According to r2SCAN meta-GGA, TiFe$_{4}$Co$_{4}$ZnGa$_{2}$ [I$\bar{4}$m2] has a G of 56 GPa and a tensile modulus of 147 GPa.
At the r2SCAN meta-GGA level, KY$_{2}$CCl$_{2}$ [P6$_{3}$/mmc] shows a net magnetic moment μ of 0.00 μB per atom.
According to HSE06 hybrid DFT, Li$_{2}$WSiN$_{4}$ [I$\bar{4}$] has a calculated E$_{g}$ of 3.77 eV.
According to r2SCAN meta-GGA, the (121) ScTaB$_{4}$ surface [Pbam] has a surface energy per unit area of 2.67 J/m2.
According to r2SCAN+D4, YB [R$\bar{3}$m] has a V/N of 17.1 Å3/atom.
At the r2SCAN meta-GGA level, L12 TiPt$_{3}$ [Pm$\bar{3}$m] shows a G of 117 GPa and a tensile modulus of 306 GPa.
According to HSE06+D3, In2TeS4 [I4/m] has a calculated minimum direct energy gap of 2.84 eV, a bandgap calculated with spin–orbit coupling (SOC) of 2.45 eV, a ρ of 4.75 g/cm3 and a formation energy with respect to competing phases of 58 meV atom⁻¹.
At the Boltzmann equation in PET-OMat, on a structure that the potential relaxed and DFT didn't level, bismuth nickelate [P2$_{1}$/c] (temperature: 300) shows a ratio of coherences' conductivity κ$_{C}$ to total lattice thermal conductivity at room temperature (Boltzmann equation, machine-learned force field) of 60.73 %, a relative contribution of four-phonon processes to the scattering of heat-carrying modes at room temperature, from the Boltzmann transport equation with a machine-learned potential of 17.4 %, a phonon mean-free-path at a normalised accumulated thermal conductivity of 0.5 at room temperature (Peierls–Boltzmann equation, ML interatomic potential) of 5.0 nm, a BTE-calculated a-axis lattice thermal conductivity κ$_{L}$ at room temperature using a machine learning potential (MLP) of 0.75 W/m·K, a κ$_{lat}$ along the b axis at room temperature from the phonon Boltzmann equation with a machine-learned potential of 0.80 W/m·K and a lattice thermal conductivity along the c axis at room temperature (BTE, MLIP) of 0.74 W/m·K.
According to r2SCAN+U, CoTiTa$_{2}$O$_{8}$ [Immm] has a maximum on-site magnetic moment of 2.60 μ_B, a μ$_{0M}$ of 0.00 T and a FM stabilisation energy against the most favourable competing order of -5 meV per magnetic atom.
At the r2SCAN meta-GGA level, the (113) Sc$_{4}$Rh$_{3}$Ir surface [P4/mmm] shows a work function Φ of 3.69 eV.
According to r2SCAN+rVV10, CdTe$_{4}$ [P3$_{1}$21] has a V/N of 32.2 Å3/atom.
At the Boltzmann transport with scattering in proportion to the density of states (r2SCAN's bands fitted to HSE06's, with spin-orbit coupling) level, HfMoTe2SeS [P-3m1] (temperature: 300, bands: hse06, doping: 20) shows a thermopower at room temperature for electron doping of 10²⁰ cm⁻³ in the DOS scattering model of -125 μV/K and a Seebeck coefficient at room temperature and a hole concentration of 10²⁰ cm⁻³ (scattering rate proportional to the DOS) of 124 μV/K.
At the r2SCAN meta-GGA level, ZnBe4Te5 [I-4] shows a bulk elastic modulus of 57 GPa.
According to r2SCAN+U, Sr$_{7}$Mn$_{4}$O$_{15}$ [I4/mmm] has a maximum on-site magnetic moment of 2.55 μ_B, a μ$_{0M}$ of 0.00 T and a FM stabilisation energy against the most favourable competing order of -58 meV per magnetic atom.
At the r2SCAN's bands fitted to HSE06's (with spin-orbit coupling) level, CdAsP [I2$_{1}$2$_{1}$2$_{1}$] (temperature: 600, bands: hse06, carriers: electrons, doping: 19) shows an E$_{g}$ of the adopted band structure in HSE06 with spin-orbit interaction of 1.15 eV.
According to G₀W₀@r2SCAN, with spin-orbit coupling where it matters, at 300 K, Tl$_{2}$Si$_{2}$O$_{5}$ [P6$_{3}$/mmc] has a valence-band density of states mass from G₀W₀ of 5.72 m₀.
At the r2SCAN with independent particles and HSE06's gap level, tantalum borate [I4$_{1}$/a] (gap: HSE06, wavelength: 400, thickness: 500) shows a polarization-dependent absorption edge shift of 0.28 eV, an optical absorption coefficient α at 400 nm of 0.00 per μm, a maximum theoretical power conversion efficiency (PCE) of a solar absorber layer 500 nm thick of 0.0 %, a high-frequency dielectric constant ε$_{∞}$ in the independent-particle approximation of 4.87 and an Abbe value of 35.6.
According to r2SCAN meta-GGA, BeSiAs$_{2}$ [Pmc2$_{1}$] has a G of 63 GPa and a tensile modulus of 152 GPa.
At the the Bethe-Salpeter equation (on r2SCAN's bands) level, RhTa$_{13}$O$_{34}$ [P$\bar{1}$] shows a BSE binding energy of the lowest singlet exciton of 1.395 eV, an energy of the first non-dark singlet exciton relative to the lowest singlet of 954 meV and a singlet–triplet energy gap ΔE$_{ST}$ of 452.7 meV.
At the Boltzmann equation in the hybrid HSE06 level, beryllium silicate [R$\bar{3}$] (temperature: 300) shows a Tr(κ$_{ph}$)/3 at room temperature at the HSE06 level of 61.2 W/m·K, a lattice thermal conductivity along the least conductive direction at room temperature (BTE, HSE06) of 51.14 W/m·K, a κ$_{L}$ anisotropy (max/min) at room temperature from the HSE06 phonon BTE of 1.59, a mode-averaged relative phonon linewidth ⟨Γ/ω⟩ (HSE06 + BTE, 300 K) of 0.31 % and a proportion of lattice thermal conductivity due to interband phonon tunnelling at room temperature (Boltzmann transport, HSE06) of 1.34 %.
According to r2SCAN meta-GGA, Sc$_{2}$MgB$_{6}$ [Pmma] has a net magnetic moment μ of 0.00 μB per atom.
At the r2SCAN meta-GGA level, ZnAu$_{2}$GeS$_{4}$ [P$\bar{4}$] shows a ρ of 4.72 g/cm3, a formation energy with respect to competing phases of 78 meV atom⁻¹ and a cohesive energy (E$_{coh}$) of 3.36 eV per atom.
According to r2SCAN meta-GGA, AgMnSe2 [I-42d] has a bulk elastic modulus of 54 GPa.
At the anisotropic Eliashberg theory in r2SCAN level, TlBaCu4Se4 [Cmmm] shows an anisotropic Eliashberg T$_{c}$ (r2SCAN) of 0.0 K.